Formula; Space group; System; Method; Result
LaCuS2; Pnma; (100) surface, 7.2 Å film; HLE16; ionisation energy 6.70 eV
TiSi2C3; P3m1; (11-20) surface, 9.4 Å film; DFT (PBEsol); ionisation energy 4.71 eV
ordered Sn0.25Si0.25Ge0.5(110) surface; No. 44; H-passivated thin film, t = 3.9 Å; TASK; ionisation energy 5.88 eV
Ir-Ga compound IrGa2; No. 189; neutral missing Ga atom (VGa) (13-fold site), 27 atoms/cell; r2SCAN meta-GGA; "mean outward displacement of first-shell atoms from the defect site -0.043 Å; largest host-atom relaxation distance 0.225 Å"